CCSD(T)//ωB97X-D3(BJ) gives the gas-phase dissociative ionization e⁻ + SeH(SiH3) → Se(SiH3) + H⁺ + 2 e⁻ (remark: not checked against measurements) a 0 K thermochemical threshold energy of 16.87 eV.
CCSD(T)//ωB97X-D3(BJ) predicts that dissociative electron attachment to gas-phase La(SH)3 forming SH⁻ and La(SH)2 (remark: not checked against measurements) has a 0 K thermochemical threshold energy of 1.81 eV.
B2GP-PLYP-D3(BJ)//ωB97X-D3(BJ) predicts that dissociative electron attachment to gas-phase Co(CO)(NO)(PF3) forming NO⁻ and Co(CO)(PF3) (remark: not checked against measurements; the double hybrid and the other functionals disagree) has a 0 K thermochemical threshold energy of 0.67 eV.
ωB97M-V//ωB97X-D3(BJ) gives the gas-phase dissociative electron attachment e⁻ + Hf(NH2)2(NMe2) → Hf(NH2)(NMe2) + NH2⁻ (remark: not checked against measurements) a 0 K thermochemical threshold energy of 3.58 eV.
B2GP-PLYP-D3(BJ)//ωB97X-D3(BJ) predicts that the gas-phase dissociative electron attachment e⁻ + InMe(iPr) → InMe + iPr⁻ (remark: not checked against measurements) has a 0 K thermochemical threshold energy of 1.02 eV.
ωB97M-V//ωB97X-D3(BJ) gives the gas-phase dissociative ionization e⁻ + SeH(iPr) → SeH⁺ + iPr + 2 e⁻ (remark: not checked against measurements) a 0 K thermochemical threshold energy of 12.29 eV.
B2GP-PLYP-D3(BJ)//ωB97X-D3(BJ) predicts that the gas-phase dissociative electron attachment e⁻ + Me-amd → CH3NC(CH3)NCH2 + H⁻ (parent molecule: the neutral radical of the N,N'-dimethylacetamidinato ligand) (remark: not checked against measurements) has a 0 K thermochemical threshold energy of 1.08 eV.
B2GP-PLYP-D3(BJ)//ωB97X-D3(BJ) gives the gas-phase dissociative electron attachment e⁻ + Zr(NH2)(NMe2)2 → Zr(NMe2)2 + NH2⁻ (remark: not checked against measurements; a ground state's spin is unsure) a 0 K thermochemical threshold energy of 3.86 eV.
r²SCAN-D4//ωB97X-D3(BJ) predicts that the gas-phase DEA reaction SiOF2 + e⁻ → SiF2⁻ + O (remark: not checked against measurements) has a 0 K thermochemical threshold energy of 4.92 eV.
ωB97M-V//ωB97X-D3(BJ) gives electron-impact ion-pair formation from gas-phase CF3OCF3 giving CF3OCF2⁺ and F⁻ (parent molecule: bis(trifluoromethyl) ether) (remark: not checked against measurements) a 0 K thermochemical threshold energy of 10.12 eV.
B2GP-PLYP-D3(BJ)//ωB97X-D3(BJ) gives the gas-phase ion-pair formation e⁻ + Mo(NtBu)2Br → Mo(NtBu)Br⁻ + NtBu⁺ (rearranged) + e⁻ (remark: not checked against measurements; spin-contaminated) a 0 K thermochemical threshold energy of 9.54 eV.
CCSD(T)//ωB97X-D3(BJ) gives the gas-phase dissociative ionization e⁻ + OsOCl3 → OsOCl2 + Cl⁺ + 2 e⁻ (remark: not checked against measurements; some of this molecule's thresholds have a large triples correction) a 0 K thermochemical threshold energy of 15.31 eV.
B2GP-PLYP-D3(BJ)//ωB97X-D3(BJ) predicts that the gas-phase dissociative electron attachment e⁻ + Si(OMe)3(OEt) → Si(OMe)2(OEt)⁻ + OCH3 (remark: not checked against measurements) has a 0 K thermochemical threshold energy of 4.01 eV.
ωB97M-V//ωB97X-D3(BJ) gives the gas-phase DEA reaction Sn(GeH3)Cl3 + e⁻ → Sn(GeH3)Cl2⁻ + Cl (remark: not checked against measurements) a 0 K thermochemical threshold energy of 0.39 eV.
PBE0-D3(BJ)//ωB97X-D3(BJ) gives the gas-phase ion-pair formation e⁻ + Sc(OMe) → Sc⁺ + OCH3⁻ + e⁻ (remark: not checked against measurements) a 0 K thermochemical threshold energy of 9.34 eV.
PBE0-D3(BJ)//ωB97X-D3(BJ) gives electron-impact ion-pair formation from gas-phase SbH2 giving SbH⁺ and H⁻ (remark: not checked against measurements) a 0 K thermochemical threshold energy of 10.69 eV.
r²SCAN-D4//ωB97X-D3(BJ) predicts that the gas-phase dissociative electron attachment e⁻ + SiH2MeCl → SiHMeCl⁻ + H (remark: not checked against measurements) has a 0 K thermochemical threshold energy of 2.28 eV.
ωB97M-V//ωB97X-D3(BJ) gives the gas-phase dissociative electron attachment e⁻ + SnMeF → SnF + CH3⁻ (remark: not checked against measurements) a 0 K thermochemical threshold energy of 2.37 eV.
r²SCAN-D4//ωB97X-D3(BJ) gives the gas-phase reaction e + B(CF3)Cl2 → B(CF3)Cl + Cl⁺ + 2e (remark: not checked against measurements) a 0 K thermochemical threshold energy of 18.15 eV.
r²SCAN-D4//ωB97X-D3(BJ) gives electron ionization of gaseous TaO(NH2)2 with neutral loss of TaO(NH2) to leave NH2⁺ and 2 free electrons (remark: not checked against measurements) a 0 K thermochemical threshold energy of 15.72 eV.
r²SCAN-D4//ωB97X-D3(BJ) gives the gas-phase dissociative ionization e⁻ + GaEt2Cl → GaEtCl + C2H5⁺ + 2 e⁻ (remark: not checked against measurements) a 0 K thermochemical threshold energy of 10.95 eV.
PBE0-D3(BJ)//ωB97X-D3(BJ) gives the gas-phase dissociative electron attachment e⁻ + SnMe3(OPh) → SnMe2(OPh) + CH3⁻ (remark: not checked against measurements) a 0 K thermochemical threshold energy of 2.91 eV.
ωB97M-V//ωB97X-D3(BJ) gives dissociative electron attachment to gas-phase Te(SiH3)Cl forming SiH3⁻ and TeCl (remark: not checked against measurements) a 0 K thermochemical threshold energy of 1.07 eV.
PBE0-D3(BJ)//ωB97X-D3(BJ) gives the gas-phase dissociative electron attachment e⁻ + SiMe(NH2)3 → Si(NH2)3 + CH3⁻ (remark: not checked against measurements) a 0 K thermochemical threshold energy of 3.92 eV.
B2GP-PLYP-D3(BJ)//ωB97X-D3(BJ) gives the gas-phase dissociative ionization e⁻ + Bi(OH)2 → Bi(OH)⁺ + OH + 2 e⁻ (remark: not checked against measurements) a 0 K thermochemical threshold energy of 10.47 eV.
B2GP-PLYP-D3(BJ)//ωB97X-D3(BJ) predicts that the gas-phase ion-pair formation e⁻ + SiF3(NH2) → SiF2(NH2)⁺ + F⁻ + e⁻ (remark: not checked against measurements) has a 0 K thermochemical threshold energy of 11.13 eV.
ωB97M-V//ωB97X-D3(BJ) gives the gas-phase dissociative ionization e⁻ + AlMe(SMe) → AlMe⁺ + SMe + 2 e⁻ (remark: not checked against measurements) a 0 K thermochemical threshold energy of 9.91 eV.
B2GP-PLYP-D3(BJ)//ωB97X-D3(BJ) predicts that the gas-phase dissociative ionization e⁻ + SnMeBr3 → SnBr3⁺ + CH3 + 2 e⁻ (remark: not checked against measurements) has a 0 K thermochemical threshold energy of 10.94 eV.
ωB97M-V//ωB97X-D3(BJ) predicts that the gas-phase dissociative electron attachment e⁻ + CH2(SiMe3)2 → (CH3)3SiCHSi(CH3)3⁻ + H (parent molecule: bis(trimethylsilyl)methane) (remark: not checked against measurements) has a 0 K thermochemical threshold energy of 2.66 eV.
r²SCAN-D4//ωB97X-D3(BJ) predicts that the gas-phase dissociative ionization e⁻ + GaMe2(NiPr2) → GaMe(NiPr2)⁺ + CH3 + 2 e⁻ (remark: not checked against measurements) has a 0 K thermochemical threshold energy of 8.48 eV.
r²SCAN-D4//ωB97X-D3(BJ) predicts that the gas-phase dissociative electron attachment e⁻ + P(NMe2)3 → P(NMe2)2⁻ + NMe2 (remark: not checked against measurements) has a 0 K thermochemical threshold energy of 2.11 eV.
ωB97M-V//ωB97X-D3(BJ) gives the gas-phase DEA process e⁻ + Sr(O2CH) → Sr + O2CH⁻ (remark: not checked against measurements) a 0 K thermochemical threshold energy of 1.16 eV.